Simulation summary

TaSi₃C₄ (space group Amm2, no. 38) (external pressure of 6 GPa) was studied in r2SCAN, where its lattice constant a equals 3.121 Å, its lattice constant b equals 6.355 Å, its lattice constant c equals 8.938 Å, its density equals 5.869 g/cm³, its mean distance to the nearest neighbour equals 1.903 Å and its shortest distance from Si to its first shell of neighbours equals 1.874 Å.

Within HSE06, alpha-quartz germanium dioxide (uniaxial strain ∥ [0001]: -2%) is found to have a lattice constant a of 5.096 Å, a lattice constant c of 5.581 Å, a density of 4.153 g/cm³, a mean distance to the nearest neighbour of 1.734 Å, a shortest distance from O to its first shell of neighbours of 1.734 Å and a longest distance from O to its first shell of neighbours of 1.740 Å. In the lab, unstrained GeO2 (hexagonal, α-quartz type, P3121) shows a density of 4.228 g/cm³. In the lab, unstrained GeO2 (α-quartz type, P3121) shows a = 4.987, c = 5.652 Å (299 K).

Al₃BP₃Sb (space group Amm2, no. 38) was studied in r2SCAN, where its lattice constant a equals 3.828 Å, its lattice constant b equals 7.647 Å, its lattice constant c equals 10.95 Å, its density equals 3.174 g/cm³ and its mean distance to the nearest neighbour equals 2.218 Å.

Within r2SCAN, In₆AlSb₇ (space group R3m, no. 160) (uniaxial strain ∥ [11̄00]: +0.75%) is found to have a lattice constant a of 4.623 Å, a lattice constant c of 78.69 Å, a density of 5.390 g/cm³, a mean distance to the nearest neighbour of 2.802 Å, a shortest distance from In to its first shell of neighbours of 2.828 Å and a longest distance from In to its first shell of neighbours of 2.849 Å.

Within PBEsol, BeCd₃S₂Te₂ (space group R3m, no. 160) is found to have a lattice constant a of 4.187 Å, a lattice constant c of 41.39 Å, a density of 5.277 g/cm³ and a mean distance to the nearest neighbour of 2.434 Å.

Within HSE06, Tl₂VSCl₅ (space group I4mm, no. 107) (biaxially strained by +1% in the (001) plane) is found to have a lattice constant a of 6.956 Å, a lattice constant c of 10.01 Å, a density of 4.588 g/cm³, a mean distance to the nearest neighbour of 2.530 Å, a shortest distance from Cl to its first shell of neighbours of 2.301 Å and a longest distance from Cl to its first shell of neighbours of 2.536 Å.

Within r2SCAN, TaW₅Mo (space group Fmm2, no. 42) is found to have a lattice constant a of 3.179 Å, a lattice constant b of 4.511 Å, a lattice constant c of 31.46 Å, a density of 17.61 g/cm³ and a mean distance to the nearest neighbour of 2.733 Å.

Within HSE06, SrHOCl (space group P6₃mc, no. 186) is found to have a lattice constant a of 4.161 Å, a lattice constant c of 10.03 Å, a density of 3.094 g/cm³, a mean distance to the nearest neighbour of 1.816 Å, a shortest distance from H to its first shell of neighbours of 0.966 Å and a longest distance from H to its first shell of neighbours of 0.966 Å.

Within r2SCAN, ScZrBi (space group I4/mmm) (-3% biaxial strain in the (110) plane) is found to have a lattice constant a of 4.226 Å, a lattice constant c of 15.72 Å, a density of 8.175 g/cm³, a mean distance to the nearest neighbour of 2.923 Å, a shortest distance from Bi to its first shell of neighbours of 2.930 Å and a longest distance from Bi to its first shell of neighbours of 3.101 Å.

Within HSE06, MgHgZn2Te4 (space group Amm2) (+2% biaxial strain in the (010) plane) is found to have a lattice constant a of 4.554 Å, a lattice constant b of 8.769 Å, a lattice constant c of 13.00 Å, a density of 5.539 g/cm³, a mean distance to the nearest neighbour of 2.728 Å and a shortest distance from Mg to its first shell of neighbours of 2.803 Å.

Within PBEsol, Mo₂Ag₃Co₃ (space group Amm2, no. 38) (uniaxial strain ∥ [010]: -3%) is found to have a lattice constant a of 4.328 Å, a lattice constant b of 5.184 Å, a lattice constant c of 9.904 Å, a density of 10.35 g/cm³, a mean distance to the nearest neighbour of 2.447 Å and a shortest distance from Mo to its first shell of neighbours of 2.274 Å.

Within PBEsol, Fe5B2Si (space group I4/mcm) (at 12 GPa) is found to have a lattice constant a of 5.403 Å, a lattice constant c of 9.897 Å, a density of 7.562 g/cm³, a mean distance to the nearest neighbour of 2.070 Å, a shortest distance from Fe to its first shell of neighbours of 2.084 Å and a longest distance from Fe to its first shell of neighbours of 2.140 Å. In the lab, Fe5B2Si (Cr5B3 type, I4/mcm) at ambient pressure shows a = 5.54, c = 10.32 Å.